Calculated properties

tetragonal LaAlPb (space group I4₁md); optB88-vdW; density of states within about 0.2 eV of the Fermi level: 0.492 states/eV per atom
cubic sodium (Na) (space group Im3̄m); PBEsol+SOC; density of states within about 0.2 eV of the Fermi level: 0.448 states/eV per atom; mean Fermi velocity: 10.92 10⁵ m/s
tetragonal Ba₃Mg₂Bi₃ (space group P4̄m2), under 6 GPa; PBE+D3 (remark: doubtful: the average over energy may be far from the value at the Fermi level itself, and can even change the other way); density of states within about 0.2 eV of the Fermi level: 0.384 states/eV per atom
rock-salt zirconium nitride, uniaxial [001] strain of -2.4%, laterally clamped; PBEsol; density of states within about 0.2 eV of the Fermi level: 0.322 states/eV per atom; mean Fermi velocity: 10.33 10⁵ m/s